DFT results

Ti3B2 (space group P4/mbm), (100) surface, ending in Ti over B by r²SCAN => surface energy 2.6 J/m²
YSc2Te4 (space group C2/m), (20-1) surface, ending in Te over Sc by r²SCAN+rVV10 => surface energy 0.4 J/m²
Pt2Ca5(0 0 1) slab (space group #15), top layer half a plane of Ca, then Ca and CaPt by r²SCAN => surface energy 0.8 J/m²
delafossite ScCuO2(01-15) slab (space group #166), top layer half a plane of Cu, then ScO2 by r²SCAN => surface energy 1.2 J/m²
BeCdTe2(1 1 0) slab (space group #26), top layer CdBeTe, then Te by r²SCAN+rVV10 => surface energy 0.4 J/m²
Fe2B2O5 (space group P-1), (01-1) surface, ending in O over Fe by r²SCAN+U => surface energy 0.7 J/m²
HoLi3Sb2(01-11) slab (space group #164), top layer half a plane of Li, then Li and Sb by r²SCAN => surface energy 0.6 J/m²
Mn2Y2B2C(2 0 -1) slab (space group #12), top layer half a plane of C, then Y by r²SCAN => surface energy 2.2 J/m²
BeS(1 0 0) slab (space group #136), top layer Be, then S by r²SCAN => surface energy 0.4 J/m²
Sc6Ga2O (space group Fm-3m), (111) surface, ending in half a plane of O over Sc3Ga by r²SCAN => surface energy 1.2 J/m²
perovskite-type Rh3LuB(1 1 1) slab, top layer half a plane of B, then LuRh3 by r²SCAN => surface energy 2.3 J/m²
ilmenite-type MnZnO3(10-14) slab, top layer O, then 2 O by r²SCAN+U => surface energy 1.3 J/m²